DFT results

Crystal  Space group  System  Functional  Result
PtIr$_{2}$Fe  I$\bar{4}$m2  -  r2SCAN  density of states within about 0.2 eV of the Fermi energy 0.671 states/eV per atom; average Fermi velocity 3.469 10⁵ m/s; spin polarisation near the Fermi level -12.78 %; maximum local spin moment 3.222 μ_B
MgEr2  I4/mmm  -  HSE06  density of states within about 0.2 eV of the Fermi energy 0.847 states/eV per atom; spin polarisation near the Fermi level -21.17 %; maximum local spin moment 2.808 μ_B
Pd$_{3}$V$_{2}$(110) surface  I4/mmm  thickness t = 3.8 Å  r2SCAN  density of states within about 0.2 eV of the Fermi energy 1.157 states/eV per atom
Al$_{3}$Rh$_{2}$Ir  P4/mmm  -  r2SCAN+SOC  density of states within about 0.2 eV of the Fermi energy 0.245 states/eV per atom